First-principles data

With transition-state theory on HSE06-D3(BJ)//r²SCAN+rVV10, we obtain for the reaction CH3* + H* → CH4(g) (recombinative desorption) at facing atoms of two dimer rows (Si-CH3 and Si-H) on otherwise clean silicon (001)-(2×1) surface (2.36 nm² cell) (remark: r2SCAN+rVV10 missed its lab check on barriers; a bare dimer is flat rather than buckled in some state; a state with two lone dangling bonds may have a lower, spin-polarized form) a log10 of the rate constant in s⁻¹ at 400 °C of -8.3, a log10 of the rate constant in s⁻¹ at 600 °C of -3.3, a log10 of the rate constant in s⁻¹ at 800 °C of -0.2 and a log10 of the rate constant in s⁻¹ at 1000 °C of 1.9. With transition-state theory on HSE06-D3(BJ)//r²SCAN+rVV10, we obtain for the reaction Cl* + H* → HCl(g) (recombinative desorption) at the two atoms of one dimer (Ge-Cl and Ge-H) on otherwise clean Si(001)-2×1, with its top two layers of Ge (2.36 nm² cell) (remark: r2SCAN+rVV10 missed its lab check on barriers; the products lie above the transition state) a log10 of the rate constant in s⁻¹ at 400 °C of 1.1, a log10 of the rate constant in s⁻¹ at 600 °C of 3.9, a log10 of the rate constant in s⁻¹ at 800 °C of 5.7 and a log10 of the rate constant in s⁻¹ at 1000 °C of 6.9. With transition-state theory on ωB97M-V//r²SCAN+rVV10 with a CCSD(T) cluster correction, we obtain for the reaction O-H* + BBr3 → O-BBr2* + HBr (first ligand exchange) on α-cristobalite SiO2(101) surface with a single-silanol density of 4.9 nm⁻² (1.63 nm² cell) (remark: r2SCAN+rVV10 missed its lab check on barriers) a log10 k_ads→TS (k in s⁻¹) at 400 °C of 10.0.